Y₆Zn₅ in #71
functional: DFT-r2SCAN
minimum Y–Zn interatomic distance: 3.04 angstrom

LaPd₅ScSi₂ in #123
functional: DFT-r2SCAN
d_NN(Si–Si): 2.27 angstrom
minimum Pd–Si interatomic distance: 2.39 angstrom
minimum La–Pd interatomic distance: 2.93 angstrom
minimum Sc–Pd interatomic distance: 3.12 angstrom

AcBeN₃Zr in #11
functional: DFT-r2SCAN
minimum Be–N interatomic distance: 1.69 angstrom
minimum Zr–N interatomic distance: 2.18 angstrom
minimum Ac–N interatomic distance: 2.60 angstrom

Br₆CeKNa in #102
functional: r²SCAN+rVV10
minimum Ce–Br interatomic distance: 2.78 angstrom
minimum Na–Br interatomic distance: 2.94 angstrom
minimum K–Br interatomic distance: 3.13 angstrom

La2RhIr3Ge4 in P-4m2
functional: DFT-r2SCAN
minimum Ir–Ge interatomic distance: 2.47 angstrom
minimum Rh–Ge interatomic distance: 2.51 angstrom
minimum La–Ir interatomic distance: 3.26 angstrom

AuO₆Sb₂ in #136
functional: DFT-r2SCAN
minimum Sb–O interatomic distance: 1.97 angstrom
minimum Au–O interatomic distance: 2.15 angstrom

Pd2TiGe in I4/mmm
functional: DFT-r2SCAN
minimum Pd–Ge interatomic distance: 2.76 angstrom
minimum Pd–Ti interatomic distance: 2.76 angstrom

Eu₅S₁₂Zr₃ in #189
functional: DFT-r2SCAN
minimum Zr–S interatomic distance: 2.55 angstrom
minimum Eu–S interatomic distance: 2.88 angstrom

Al₂CuMo in #65
functional: DFT-r2SCAN
minimum Cu–Al interatomic distance: 2.68 angstrom
minimum Mo–Al interatomic distance: 2.68 angstrom

CoFeGeTi in #216
functional: DFT-r2SCAN
minimum Fe–Ge interatomic distance: 2.51 angstrom
minimum Ti–Co interatomic distance: 2.51 angstrom
minimum Ti–Fe interatomic distance: 2.51 angstrom

Cl₈MnRb₆ in #225
functional: r²SCAN+U+rVV10
minimum Mn–Cl interatomic distance: 2.60 angstrom
minimum Rb–Cl interatomic distance: 3.21 angstrom

Ga₅RhZr₃ in #189
functional: DFT-r2SCAN
d_NN(Ga–Ga): 2.56 angstrom
minimum Rh–Ga interatomic distance: 2.60 angstrom
minimum Zr–Rh interatomic distance: 2.74 angstrom

Cu₂Mg₃Pd in #164
functional: DFT-r2SCAN
minimum Mg–Cu interatomic distance: 2.70 angstrom
minimum Mg–Pd interatomic distance: 2.72 angstrom

Ga₄Pd₃PtSr₂ in #115
functional: DFT-r2SCAN
minimum Pd–Ga interatomic distance: 2.53 angstrom
minimum Pt–Ga interatomic distance: 2.53 angstrom
minimum Sr–Pd interatomic distance: 3.32 angstrom

EuGa₂O₄ in #40
functional: DFT-r2SCAN
minimum Ga–O interatomic distance: 1.83 angstrom
minimum Eu–O interatomic distance: 2.44 angstrom

Au₆PtZn₁₀ in #162
functional: DFT-r2SCAN
minimum Pt–Zn interatomic distance: 2.57 angstrom
minimum Au–Zn interatomic distance: 2.62 angstrom
d_NN(Zn–Zn): 2.65 angstrom

Ag₄Ba₃La in #123
functional: DFT-r2SCAN
d_NN(Ag–Ag): 3.17 angstrom
minimum La–Ag interatomic distance: 3.25 angstrom
minimum Ba–Ag interatomic distance: 3.49 angstrom

Ba3Al2Te6 in C2/c
functional: r²SCAN+rVV10
minimum Al–Te interatomic distance: 2.58 angstrom
minimum Ba–Te interatomic distance: 3.46 angstrom

CrF₆NaPb in #163
functional: r²SCAN+U
minimum Cr–F interatomic distance: 1.92 angstrom
minimum Na–F interatomic distance: 2.26 angstrom
minimum Pb–F interatomic distance: 2.47 angstrom

HfTiRh2 in P4/mmm
functional: DFT-r2SCAN
minimum Ti–Rh interatomic distance: 2.64 angstrom
minimum Hf–Rh interatomic distance: 2.88 angstrom

Au₄LaMgSc₂ in #166
functional: DFT-r2SCAN
minimum Mg–Au interatomic distance: 2.72 angstrom
minimum Sc–Au interatomic distance: 2.83 angstrom
minimum La–Au interatomic distance: 3.22 angstrom

BRhRu₂Y in #123
functional: DFT-r2SCAN
minimum Rh–B interatomic distance: 2.08 angstrom
minimum Ru–B interatomic distance: 2.09 angstrom
minimum Y–Ru interatomic distance: 2.95 angstrom

Ca₂CeN₄Pu in #10
functional: DFT-r2SCAN
minimum Pu–N interatomic distance: 2.36 angstrom
minimum Ce–N interatomic distance: 2.40 angstrom
minimum Ca–N interatomic distance: 2.56 angstrom

Be₂Ni₃Y in #191
functional: DFT-r2SCAN
minimum Ni–Be interatomic distance: 2.23 angstrom
minimum Y–Be interatomic distance: 2.87 angstrom